First-principles data

Compound & Symmetry & System & Method & Result \\
\hline
TlBiSTe & R3m & with the lattice vectors of KBiSTe & DFT (PBEsol) & lowest optical phonon at the zone centre (negative if imaginary) 39.29 cm⁻¹ \\
Heusler MgNi2Sb & - & - & r2SCAN meta-GGA & lowest optical phonon at the zone centre (negative if imaginary) 103.6 cm⁻¹ \\
LaIr2Al2 & I4/mmm & - & DFT (PBEsol) & lowest optical phonon at the zone centre (negative if imaginary) 96.67 cm⁻¹; resistivity from phonons at 300 K (in the basal plane) 29.29 μΩ cm; resistivity from phonons at 300 K (along c) 11.63 μΩ cm; electron-phonon coupling constant λ 0.310; electrons' mean free path at 300 K 7.896 nm \\
Pt2NiRu5 & I4/mmm & - & PET-OMat-S (machine-learned potential) & lowest optical phonon at the zone centre (negative if imaginary) 103.2 cm⁻¹ \\
WO3 & Pm-3m & +4.5% shear strain between [001] and [110] & DFT (PBEsol) & lowest optical phonon at the zone centre (negative if imaginary) -264.6 cm⁻¹ \\
PdNi2Ga & P4/mmm & -0.8% biaxial strain in the (110) plane & DFT (PBEsol) & lowest optical phonon at the zone centre (negative if imaginary) 130.5 cm⁻¹ \\
InGa2Ge & P4/mmm & - & DFT (PBEsol) & lowest optical phonon at the zone centre (negative if imaginary) 12.19 cm⁻¹ \\
AgSnF6 & P-1 & (001)-plane biaxial strain: +3% & DFT-LDA & lowest optical phonon at the zone centre (negative if imaginary) 110.0 cm⁻¹ \\
ordered In0.5Ga0.5P & R3m & - & PET-OMat-S (machine-learned potential) & lowest optical phonon at the zone centre (negative if imaginary) 46.61 cm⁻¹ \\
LiCu2PSe4 & I-42m & - & DFT (PBEsol) & lowest optical phonon at the zone centre (negative if imaginary) 37.72 cm⁻¹ \\
InGeGaTe3 & I4mm & +2% biaxial strain in the (100) plane, other dimensions held & r2SCAN meta-GGA & lowest optical phonon at the zone centre (negative if imaginary) -85.64 cm⁻¹ \\
AlPS4 & I-4 & - & rev-vdW-DF2 & lowest optical phonon at the zone centre (negative if imaginary) 110.0 cm⁻¹; mean lattice thermal conductivity at 300 K 7.353 W/(m K); lattice thermal conductivity across the c axis at 300 K 6.624 W/(m K); lattice thermal conductivity along the c axis at 300 K 8.811 W/(m K); mean lattice thermal conductivity at 300 K with a single isotope of each element 7.412 W/(m K) \\
NbMoS4 & Amm2 & - & r²SCAN+D3(BJ) & lowest optical phonon at the zone centre (negative if imaginary) 154.3 cm⁻¹ \\
Pd2InTi & P4/mmm & - & HSE06 hybrid DFT & lowest optical phonon at the zone centre (negative if imaginary) 95.56 cm⁻¹ \\
Pb2Sn2Se2TeS & Cm & -0.8% uniaxial strain along [010] & PET-OMAD-S (machine-learned potential) & lowest optical phonon at the zone centre (negative if imaginary) 34.22 cm⁻¹ \\
CaAlBiO & P63mc & - & PET-MAD-S 1.6+D3(BJ) (machine-learned potential) & lowest optical phonon at the zone centre (negative if imaginary) 46.43 cm⁻¹; mean lattice thermal conductivity at 300 K 4.329 W/(m K); lattice thermal conductivity across the c axis at 300 K 4.548 W/(m K); lattice thermal conductivity along the c axis at 300 K 3.890 W/(m K); mean lattice thermal conductivity at 300 K with a single isotope of each element 4.340 W/(m K) \\
SrPtO3 & Cmcm & - & DFT-LDA & lowest optical phonon at the zone centre (negative if imaginary) 108.6 cm⁻¹ \\
SrRu2BGe2 & P4/mmm & - & PET-OMAD-S (machine-learned potential) & lowest optical phonon at the zone centre (negative if imaginary) 119.3 cm⁻¹ \\
CaCdAsCl & R-3m & with the lattice vectors of CaZnAsCl & rVV10 & lowest optical phonon at the zone centre (negative if imaginary) 53.94 cm⁻¹ \\
CsRbLi2I4 & Imm2 & (100)-plane biaxial strain: -2% & DFT (PBEsol) & lowest optical phonon at the zone centre (negative if imaginary) 11.41 cm⁻¹; mean electronic relative permittivity 3.267; long-wavelength refractive index (mean over directions) 1.808 \\
In4NAs3 & R3m & (0001)-plane biaxial strain: -1.6% & DFT (PBEsol) & lowest optical phonon at the zone centre (negative if imaginary) 31.45 cm⁻¹ \\
HfPt4Se9Te & P3m1 & - & r²SCAN+D3(BJ) & lowest optical phonon at the zone centre (negative if imaginary) 16.73 cm⁻¹ \\
rhombohedral Bi & R-3m & under uniaxial strain of +3% in the [1-100] direction, other dimensions fixed & HSE12s & lowest optical phonon at the zone centre (negative if imaginary) 86.40 cm⁻¹ \\
Ca2Li2SeTeF2 & P4mm & - & r2SCAN meta-GGA & lowest optical phonon at the zone centre (negative if imaginary) 82.74 cm⁻¹; mean electronic relative permittivity 4.344; long-wavelength refractive index (mean over directions) 2.084; birefringence (extraordinary less ordinary index) -0.164 \\